Computed values

| formula | symmetry | system | functional | remark | result |
|---|---|---|---|---|---|
| Zr3TiSeTe7 | P3m1 | I substituting for Te (site 6 of 7), 1 in 21 | r2SCAN+D3(BJ) | - | DOS within ~0.4 eV of E_F 0.411 states/eV per atom |
| Cu2 Ga1 Pd1 Sc4 | R-3m | neutral Cu on the Pd site (CuPd), 32-atom supercell | DFT-HSE06 | - | DOS within ~0.4 eV of E_F 0.536 states/eV per atom |
| Ga1 Sb1 Ta6 | Pm-3 | neutral Ta vacancy (VTa), 32-atom supercell | DFT-r2SCAN | - | DOS within ~0.4 eV of E_F 0.831 states/eV per atom |
| Zr5Co2Ga | I4/mcm | Al substituting for Ga, 1 in 4 | DFT-HSE06 | - | DOS within ~0.4 eV of E_F 0.659 states/eV per atom |
| Zr3Ta2AlC2 | P3m1 | - | DFT-PBEsol | - | DOS within ~0.4 eV of E_F 0.634 states/eV per atom |
| V2W3N5 | P-6m2 | - | WC | - | DOS within ~0.4 eV of E_F 0.392 states/eV per atom |
| B11 TiAg | P4/nmm | In substituting for Ti, 1 in 16 | vdW-DF-cx | - | DOS within ~0.4 eV of E_F 0.598 states/eV per atom |
| Al5 Cr2 Hf1 | C2/m | neutral Hf on the Al site (HfAl) (next to 8 Al and 4 Hf), 32-atom supercell | DFT-r2SCAN | - | DOS within ~0.4 eV of E_F 0.640 states/eV per atom |
| Cu3 S4 Ti1 | I-42m | neutral S on the Ti site (STi), 32-atom supercell | DFT (LDA) | - | DOS within ~0.4 eV of E_F 0.619 states/eV per atom |
| Cu2Sn2P3Sb | C2 | - | DFT-r2SCAN | - | DOS within ~0.4 eV of E_F 0.407 states/eV per atom |
| As3 P1 Pu4 | Pm-3m | Zn substitutional on P (ZnP), 1 of 4 replaced | DFT-r2SCAN | doubtful: the cell isn't fully relaxed | DOS within ~0.4 eV of E_F 1.311 states/eV per atom; spin polarization near E_F 96.52 %; total magnetization of the cell 82.98 μB; largest atomic spin magnetic moment 4.810 μB |
| Al3 Cu1 Ni1 Pt3 | R3 | Pd substitutional on Ni (PdNi), 1 of 4 replaced | optB86b-vdW | - | DOS within ~0.4 eV of E_F 0.410 states/eV per atom |
| Sb1 Sr4 Te3 | Pm-3m | neutral Te vacancy (VTe), 32-atom supercell | OFR2 | - | DOS within ~0.4 eV of E_F 0.449 states/eV per atom |
| Mo1 Zn4 Zr1 | F-43m | Mn substitutional on Mo (MnMo), 1 of 4 replaced | DFT-PBEsol | - | DOS within ~0.4 eV of E_F 0.584 states/eV per atom; spin polarization near E_F -13.83 %; largest atomic spin magnetic moment 3.107 μB |
| Ga1 Ge1 Mn1 | P4/nmm | Al substitutional on Ga (AlGa), 1 of 8 replaced | r2SCAN+rVV10 | - | DOS within ~0.4 eV of E_F 0.431 states/eV per atom; spin polarization near E_F 19.01 %; total magnetization of the cell 19.92 μB; largest atomic spin magnetic moment 2.840 μB |
| NiAu2Zn3 | P4/mmm | - | DFT (LDA) | - | DOS within ~0.4 eV of E_F 0.352 states/eV per atom |